Computed values

Within PBE0-D3(BJ)//ωB97X-D3(BJ), dissociative ionization of gaseous ZnS by electron impact to give Zn + S⁺ + 2 e⁻ (remark: not checked against measurements) is found to have a thermodynamic energy threshold E_thr at 0 K of 11.80 eV.
Within r2SCAN-D4//ωB97X-D3(BJ), gas-phase CO⁺ formation via e⁻ + PtBr2(CO)2 → PtBr2(CO) + CO⁺ + 2e⁻ (remark: not checked against measurements) is found to have a thermodynamic energy threshold E_thr at 0 K of 15.73 eV.
the gas-phase dissociative electron attachment e⁻ + Cu(acac)(N2) → Cu(N2)⁻ + acac (acac: acetylacetonato) was studied in ωB97M-V//ωB97X-D3(BJ) (remark: not checked against measurements), where its thermodynamic energy threshold E_thr at 0 K equals 2.93 eV.
Within CCSD(T)//ωB97X-D3(BJ), the gas-phase dissociative electron attachment e⁻ + PH(NHMe)2 → P(NHMe)2 + H⁻ (remark: not checked against measurements) is found to have a thermodynamic energy threshold E_thr at 0 K of 2.58 eV.
Within ωB97M-V//ωB97X-D3(BJ), ion-pair production in the gas phase (e + ZnCl(NSi2H6) → Zn(NSi2H6)⁺ + Cl⁻ + e) (remark: not checked against measurements) is found to have a thermodynamic energy threshold E_thr at 0 K of 9.10 eV.
Within ωB97M-V//ωB97X-D3(BJ), dissociative ionization of gaseous Ru(CO)3(OH2) to Ru(CO)2(OH2)⁺ + CO + 2e⁻ by electron impact (remark: not checked against measurements; far from the other functionals) is found to have a thermodynamic energy threshold E_thr at 0 K of 8.03 eV.
the gas-phase ion-pair formation e⁻ + 4-MeOC6H4NH2 → C6H6N⁺ (SMILES Nc1cc[c]cc1) + OCH3⁻ + e⁻ (parent molecule: 4-methoxyaniline) was studied in ωB97M-V//ωB97X-D3(BJ) (remark: not checked against measurements), where its thermodynamic energy threshold E_thr at 0 K equals 10.38 eV.
the gas-phase dissociative electron attachment e⁻ + B(vinyl)Cl2 → BCl2⁻ + C2H3 was studied in ωB97M-V//ωB97X-D3(BJ) (remark: not checked against measurements), where its thermodynamic energy threshold E_thr at 0 K equals 3.63 eV.
Within B2GP-PLYP-D3(BJ)//ωB97X-D3(BJ), the reaction FeI(g) + e⁻ → Fe⁺(g) + I⁻(g) + e⁻ (remark: not checked against measurements; a ground state's spin is unsure) is found to have a thermodynamic energy threshold E_thr at 0 K of 7.00 eV.
the WCl4 + Cl⁺ + 2e⁻ channel in the electron ionization of gas-phase WCl5 was studied in ωB97M-V//ωB97X-D3(BJ) (remark: not checked against measurements), where its thermodynamic energy threshold E_thr at 0 K equals 15.63 eV.
the gas-phase ion-pair formation e⁻ + GeH2(iPr) → GeH(iPr)⁺ + H⁻ + e⁻ was studied in CCSD(T)//ωB97X-D3(BJ) (remark: not checked against measurements), where its thermodynamic energy threshold E_thr at 0 K equals 9.75 eV.
Within CCSD(T)//ωB97X-D3(BJ), the gas-phase dissociative electron attachment e⁻ + GaMe2(OH) → GaMe2 + OH⁻ (remark: not checked against measurements) is found to have a thermodynamic energy threshold E_thr at 0 K of 2.99 eV.